First-principles data

| Formula | Symmetry | Case | Functional | Remark | Result |
|---|---|---|---|---|---|
| reactant complex of the gas-phase ligand exchange Mo(CH2CHCH2)Cp(CO)2 + AlCl3 → Mo(CH2CHCH2)Cl(CO)2 + AlCpCl2 | - | singlet spin state | r²SCAN-D4//ωB97X-D3(BJ) | not checked against measurements | enthalpy at 298 K relative to the separated reactants -110.2 kJ/mol |
| the reaction CH3CH2CH* → CH3CH2C* + H* on Al-terminated θ-CuAl2(001) | - | - | harmonic transition-state theory on rev-vdW-DF2 | this method missed its lab check on barriers; the surface itself rearranges | log10 of the forward rate constant in s⁻¹ (200 °C) 0.7; log10 of the forward rate constant in s⁻¹ (300 °C) 3.0; log10 of the forward rate constant in s⁻¹ (400 °C) 4.6; log10 of the backward rate constant in s⁻¹ (300 °C, per site at unit coverages) 5.3 |
| β-Si3N4 (0001) facet functionalized with NH2 at 6.0/nm² and NH at 6.0/nm² | - | W atom (in F5W; bonded to 5 F, and to N of the surface) of the adsorbed product of the step N-H* + WF6 → N-WF5* + HF, at a coverage of 0.67/nm² | PBEsol ΔSCF on r²SCAN+rVV10 geometries | its lab check passed, but had no case like this; its calibration, in a metal, may not carry over; the product may have lower forms; less sure, as electrons probably drifted into a level that the hole pulls down; functionals disagree widely; less sure for a transition metal in a compound | core-level W 4f7/2 binding energy (from the vacuum level of the adsorbate-free surface, calibrated to one measured line) 38.78 eV |
| the reaction Ru(C2H5)Cp(CO)2* → Ru(CH3CH)Cp(CO)2* + H* on Ru(0001) precovered with 10.1 H per nm² | - | 1.59 nm² cell | harmonic transition-state theory on r²SCAN+rVV10//rev-vdW-DF2 | the same calculation in rev-vdW-DF2 missed its lab check on clean surfaces' barriers; the search may have missed a lower arrangement of the layer; may be too fast, as any rise to the separated fragments isn't counted; further bonds break past the saddle | log10 of the forward rate constant in s⁻¹ (200 °C) 10.0; log10 of the forward rate constant in s⁻¹ (300 °C) 10.4; log10 of the forward rate constant in s⁻¹ (400 °C) 10.7; log10 of the reaction probability per collision from the gas (300 °C, if the layer doesn't block it) 0.0 |
| the gas-phase dissociative electron attachment e⁻ + PtOF → PtO + F⁻ | - | - | CCSD(T)//ωB97X-D3(BJ) | not checked against measurements; a ground state's spin is unsure | thermochemical threshold energy at 0 K 0.42 eV |
| hydrogenated amorphous silicon carbide (SiC:H) with 42% H (modelled as Si40C44H60) | - | reaction Si-C + NH3 → Si-NH2 + H-C of one molecule with one Si-C bond, at one 1.9 Å bond picked as typical, with the attacked Si bonded to 4 C, and the leaving C to 2 H and 2 Si at angles of 106°, 108° and 109° to the bond | transition-state theory on r²SCAN+rVV10 | not checked against measurements; the glass is a bond-switching model; no tunnelling or back reaction | log10 of the prefactor in s⁻¹ (including the zero-point term, 900 °C) 12.6 |
| monoclinic gallium sesquioxide | - | interstitial oxygen, charge -2, atom: O with 4 Ga at 2.03 to 2.10 Å and 3 O at 2.38 to 2.41 Å, part of the defect | PBEsol ΔSCF on r²SCAN geometries | such values missed their lab check | core-level O 1s binding-energy shift (relative to the mean over O's sites in the perfect crystal) -2.24 eV |
| initial complex formed by CuI and SiH4 en route to Cu(SiH3) and HI via gas-phase silylation | - | singlet spin state | PBE0-D3(BJ)//ωB97X-D3(BJ) | not checked against measurements | enthalpy at 298 K relative to the separated reactants -82.4 kJ/mol |
| H-covered Si0.5Ge0.5(100)-(2×1) in which both atoms of every dimer carry one H each | - | reaction Si-H* + SiMe3(NMe2) → Si-NMe2* + SiHMe3 (SiMe3(NMe2) = (dimethylamino)trimethylsilane), 1.22 nm² surface unit cell | optB88-vdW//r²SCAN+rVV10 | r2SCAN+rVV10 missed its lab check on barriers; one random arrangement of the alloy | activation barrier (from the adsorbed state) 1.29 eV; transition-state energy (relative to the separated reactants) 0.67 eV |
| clean Ge(100)-p(2×2) surface with asymmetric dimers | - | O atom (bonded to 3 Ge of the surface) of reacted O3 (split into O (on Ge) and O2 (on Ge)), at a coverage of 0.78/nm² | r²SCAN on r²SCAN+rVV10 geometries | other products may be lower | Bader charge of O (ground state) -1.28 e; Bader charge of O (with the core hole, counting its charge) -0.83 e; adsorbate's gain of Bader electrons with the core hole (which overstates the charge transfer) 0.50 |
| wurtzite-structure AlN containing 16.7 at.% calcium and 16.7 at.% titanium relative to total cations | - | film orientation (0001), 0% biaxial strain, Al32Ca8Ti8N48 simulation cell, one quasi-random structure | r²SCAN+rVV10 | - | effective coordination number of N 3.5; mean bond length of N 1.918 Å |
| W | Im-3m | free-standing 1.65 nm diameter [111] nanowire, 37 atoms per repeat, 300 K, current along the wire | DFT-r2SCAN | not checked against measurements | ballistic conductance (Fermi level shifted by -0.2 eV) 22.9 G₀; ballistic conductance (Fermi level shifted by -0.1 eV) 25.8 G₀; ballistic conductance (Fermi level shifted by +0.1 eV) 30.7 G₀; ballistic conductance (Fermi level shifted by +0.2 eV) 31.9 G₀ |